* amorphous In-Zn oxide (In:Zn = 5:1), In atom (neighbours O at 2.12, 2.16, 2.18, 2.19, 2.22 and 2.26 Å; nearest metal In at 2.98 Å), defect-free, quenched sample 1: r2SCAN ΔSCF (remark: not checked against measurements; a learned potential made the glass) In 3d BE shift vs. mean In BE of the defect-free film 0.03 eV
* gaseous W(OH)2, name: dihydroxotungsten: ωB97M-V//ωB97X-D3(BJ) (remark: a ground state's spin is unsure) spin multiplicity of the ground state 3
* zincblende ZnSe, C interstitial: r2SCAN with HSE06 band edges (remark: a lower state may be missing) maximum stable charge state, q_max 2 e, lowest stable charge state -1 e
* indium gallium oxide (amorphous, 1 In per 1 Ga), O vacancy (charge +1; the missing O was bonded to 3 In and 1 Ga; nearest metals Ga at 2.1 Å, In at 2.1 Å, In at 2.3 Å, In at 2.5 Å and Ga at 3.3 Å): HSE06 on r2SCAN geometries (remark: not checked against measurements; a learned potential made the glass; this form is never the stable one in HSE06) root-mean-square width of the entire electron spin resonance spectrum arising from indium, gallium and hydrogen hyperfine interactions 245.4 mT, overall ESR hyperfine broadening from In, Ga and H nuclei (standard deviation σ, single dominant nucleus excluded) 44.8 mT, spin-density participation ratio normalised to a cell of about 180 atoms 0.048
* diamond cubic Si [Fd-3m], interstitial Re, charge 0, spin 1/2, about D2 symmetry, nucleus: Si with 4 Si at 2.32 to 2.39 Å and 1 Re at 2.45 Å, 2.45 Å from the atom with the most spin, mean of 4 alike: hybrid DFT (HSE06) (remark: sensitive to the k-mesh; the isotropic part lacks core polarization) smallest-magnitude principal value of the ²⁹Si hyperfine tensor 0.71 MHz, intermediate-magnitude principal value of the ²⁹Si hyperfine tensor 1.24 MHz, largest-magnitude principal value of the ²⁹Si hyperfine tensor -28.7 MHz
* α-quartz SiO₂ [P3₂21], defect pair of an Al substitutional on Si and a F interstitial, charge -1, spin 1/2, about C1 symmetry, nucleus: Al with 4 O at 1.70 to 1.83 Å, part of the defect, 1.83 Å from the atom with the most spin: r2SCAN on HSE06 geometries e²qQ/h of ²⁷Al 11.1 MHz, site spin magnetisation (Voronoi-cell integration) -0.002 electrons
* Zn-doped wurtzite Al₀.₆₇Sc₀.₃₃N with 12.5% cation substitution and compensating N vacancies on 4.17% of N sites, cell and ions relaxed to zero stress, single Al₂₆Sc₁₆Zn₆N₄₆ SQS cell: DFT-PBEsol ε11^S (static, ⊥ c) 10.68, ε33^S (static) 15.87
* NiSi [Pnma], (111) face, outer planes as cut: Ni/Si/Si/Ni at depths of 0.0/0.1/0.2/0.3 Å, axes: 5.2 × 3.4 × 5.6 Å: optB88-vdW//rev-vdW-DF2 (remark: not checked against measurements) surface energy γ 1.93 J/m2
* non-crystalline Ga₂O₃, Ga atom (bonded to 4 O; 3.37 Å from the defect) at an O vacancy holding one H (charge +1; as H on metal; the missing O was bonded to 3 Ga; nearest metals Ga at 1.8 Å, Ga at 2.0 Å, Ga at 2.9 Å, Ga at 3.0 Å and Ga at 3.4 Å): HSE06 on r2SCAN geometries (remark: such values missed their lab check; a learned potential made the glass) ⁷¹Ga quadrupole coupling constant (C_Q) -17.4 MHz
* reactant complex of the gas-phase reaction HfCp2Cl2 + HOSiH2OSiH2OH → Hf(OSiH2OSiH2OH)CpCl2 + CpH, singlet; path: direct proton transfer from the second OH; second reactant: a molecular model of a pair of neighbouring silanols; surface modeled: silica: ωB97M-V//ωB97X-D3(BJ) (remark: not checked against measurements) enthalpy relative to the separated reactants at 298 K -47.5 kJ mol⁻¹
* SrAg [Pnma], r2SCAN structure, axes b < c < a: LAK + Boltzmann transport with a constant mean free path (remark: the same calculation in r2SCAN missed its lab check) ordinary RH at 295 K (H ∥ a, low-field limit, negative if electron-like) 3.24 ×10⁻¹⁰ m³/C, normal Hall coefficient at 295 K (low field along b, negative for n-type conduction) -1.26 ×10⁻¹⁰ m³/C, initial slope dρ_H/dB of the ordinary Hall resistivity at 295 K for B ∥ c (negative if electron-like) -0.145 ×10⁻¹⁰ m³/C, directionally averaged low-field Hall coefficient R0 at T = 295 K 0.611 ×10⁻¹⁰ m³/C
* freestanding (001)-oriented Hf₀.₅Zr₀.₅O₂ thin film 3 cation layers thick, cut from the ferroelectric orthorhombic Pca2_1 phase, polar axis along c, alternating Hf and Zr planes, clean surfaces: r2SCAN on r2SCAN+rVV10 geometries (remark: not checked against measurements; includes the effect of the field from its faces' net charge; it may have no barrier to the lower form; only metastable) surface excess energy per unit area relative to the parent crystal, averaged over both sides 2.299 J/m2, energy with respect to the bulk monoclinic (P21/c) phase 1320.4 meV per cation